DFT results

HfSiO4 in I41/amd, Si on Hf's site next to a vacancy of Hf, charge -4, C2 symmetry by r²SCAN => mean separation of the defect's silicon atom from 2 neighbouring oxygen atoms 1.594 angstrom, net spin magnetic moment 0 Bohr magnetons
monoclinic Ga₂O₃, Si-vacancy pair (Si_Ga–V_Ga), charge state -2, 4-coordinated Ga site, C_i but close to C_2h symmetry by r²SCAN => mean separation of the defect's silicon atom from 2 neighbouring oxygen atoms 1.750 angstrom, net spin magnetic moment 0 Bohr magnetons
polar orthorhombic HfO₂ in Pca2₁, Mg-Si pair (Mg_Hf–Si_Hf), charge state -2, C1 symmetry by RPBE at r²SCAN's lattice (remark: the structure may be metastable in r2SCAN) => mean separation of the defect's silicon atom from 2 neighbouring oxygen atoms 1.692 angstrom